Computed values

DFT-PBEsol run on tetragonal Ag₇Cu₃ (space group P4/mmm), (1 0 1) facet, 8.4 Å thick finished: density of states within about 0.2 eV of the Fermi level = 0.344 states/eV per atom